Calculated properties

formula, case, functional, remark, ⁶⁷Zn quadrupolar coupling constant C_Q [MHz]
a-GaZnO (Ga:Zn = 1:2), "Zn atom (bonded to 4 O; 2.87 Å from the defect) at interstitial H (charge +1; as a hydroxyl; nearest metals Ga at 2.2 Å, Ga at 2.4 Å, Zn at 2.5 Å, Zn at 2.7 Å and Zn at 2.9 Å)", HSE06 on r2SCAN geometries, such values missed their lab check; a learned potential made the glass, -25.0